Calculated properties

Task: estimate the r²SCAN+rVV10 result for a neutral Ti monovacancy (V_Ti) in Ti6CN (space group P-31c) (vs. pure elements, 48 atoms/cell) (remark: doubtful: it includes the strain energy of another functional's geometry).
Answer: E_f 4.01 eV

Task: estimate the GGA-PBEsol result for RbKBa4Bi2O10 (space group C2/m).
Answer: E_form -1.94 eV/atom